Formula & Symmetry & Case & Theory & Remark & Result \\
\hline
clean NiAl(110) & - & Cl atom (in Cl3Ge; bonded to Ge) of reacted GeCl4 (split into Cl3Ge (on Al and Ni) and Cl (on Al and Ni)), 1.08 nm⁻² coverage & PBEsol ΔSCF on r2SCAN+rVV10 geometries & its lab check passed, but had no case like this; other products may be lower & core-level Cl 2p3/2 binding energy (from the Fermi level, calibrated to one measured line) 198.67 eV \\
perovskite SrTiO3 with 1 Ba for Sr in 4 formula units & - & (001) film at -3% biaxial strain, space group Cmm2, pseudocubic axes a ≤ b & DFT (PBEsol) & not checked against measurements; for one orientation of the dopants; omits the quantum motion that keeps real SrTiO3 non-polar; includes local shifts around the defects & mean polar displacement of Ti along a 0.000 Å; mean polar displacement of Ti along b 0.000 Å; mean polar displacement of Ti along c 0.184 Å \\
β-silicon nitride & P6$_{3}$/m, no. 176 & O$_{\mathrm{N}}$-Mg$_{\mathrm{Si}}$, minimum-energy configuration at every charge state & hybrid DFT (HSE06) & not checked against measurements & relaxation volume (charge -1, Fermi level at the valence band top) 7.5 Å³; relaxation volume (charge -1, Fermi level at the conduction band bottom) 5.3 Å³; slope of the formation energy with tensile biaxial strain in the (001) plane (charge -1, Fermi level at the valence band top) -134 meV/%; slope of the formation energy with tensile strain under uniaxial stress along [100] (charge -1, Fermi level at the valence band top, minimum over orientations) -83 meV/%; slope of the formation energy with tensile strain under uniaxial stress along [100] (charge -1, Fermi level at the valence band top, maximum over orientations) 1 meV/% \\
porous OSG (SiCOH) network of composition Si$_{27}$C$_{18}$O$_{45}$H$_{54}$ with three Si atoms for every two methyl groups & - & one HF molecule, at the TS, bottleneck of one cell, d(center–nearest atom) = 2.59 Å in the unperturbed host, guest–host d$_{min}$ = 2.27 Å for H···O & r2SCAN+rVV10 & the glass is a bond-switching model; a lower path may be missing & harmonic wavenumber of the guest with the glass held still (highest mode) 3960 cm-1; harmonic wavenumber of the guest with the glass held still (2nd highest mode) 450 cm-1; harmonic wavenumber of the guest with the glass held still (3rd highest mode) 100 cm-1; harmonic wavenumber of the guest with the glass held still (4th highest mode) 90 cm-1; harmonic wavenumber of the guest with the glass held still (5th highest mode) 70 cm-1 \\